## amorphous HfO2 with 6.7 OH per nm², reaction O-H* + HfCl4 → O-HfCl3* + HCl at a full inhibitor layer of butylamine (bound by BuNH2 + OH* → C4H10N* + H2O; 4.2 per nm²), 1.19 nm² cell, gas at 10 Pa
transition-state theory on HSE06-D3(BJ)//r2SCAN+rVV10 results
remark: not checked against measurements; from a constrained structure, not a true saddle; one patch of a glass that a learned potential made; the top may be a constrained point on the way into the layer; with estimated vibrations
log10(r$_{net}$ / s⁻¹) per site at 150 °C, competing reactions neglected: 4.1
log10(r$_{net}$ / s⁻¹) per site at 250 °C, competing reactions neglected: 3.5
log10(r$_{net}$ / s⁻¹) per site at 350 °C, competing reactions neglected: 2.9

## methylated amorphous SiO2 (a model of SiOCH), with 2.8 Si-CH3 and 1.4 OH per nm², carrying the product of O-H* + Ru(EtCp)(NC4H4) → O-Ru(EtCp)* + pyrrole, reaction Ru(EtCp)* + H2 → RuH* + EtCpH, 1.45 nm² supercell, gas pressure 10 Pa
transition-state theory on r2SCAN+rVV10 results
remark: not checked against measurements; from a constrained structure, not a true saddle; one patch of a glass that a learned potential made; the adsorbed and transition states count from slightly different forms of the surface; the reference surface relaxed to a lower form; the slab may have a lower form; with estimated vibrations
log10(r$_{net}$ / s⁻¹) per site at 150 °C, competing reactions neglected: -29.4
log10(r$_{net}$ / s⁻¹) per site at 250 °C, competing reactions neglected: -22.2
log10(r$_{net}$ / s⁻¹) per site at 350 °C, competing reactions neglected: -17.3
log10(r$_{net}$ / s⁻¹) per site at 450 °C, competing reactions neglected: -13.8

## bare TiN(100), reaction Mo(CO)6 → Mo(CO)5* + CO* at a full inhibitor layer of benzotriazole (bound by benzotriazole → C6H4N3* + ½ H2; 5.0 per nm²), less one molecule per cell,, 1.78 nm² cell, gas at 10 Pa
transition-state theory on optB88-vdW//r2SCAN+rVV10 results
remark: not checked against measurements; a higher saddle may lie on the way; a structure isn't fully relaxed; with estimated vibrations
log10(r$_{net}$ / s⁻¹) per site at 150 °C, competing reactions neglected: -39.1
log10(r$_{net}$ / s⁻¹) per site at 250 °C, competing reactions neglected: -32.0
log10(r$_{net}$ / s⁻¹) per site at 350 °C, competing reactions neglected: -27.9